Calculated properties

ordered Sc$_{0.5}$In$_{0.5}$N [P4/mmm], -3% [110] uniaxial strain by GW (G0W0@PBE) -> theoretical smallest direct gap 1.573 eV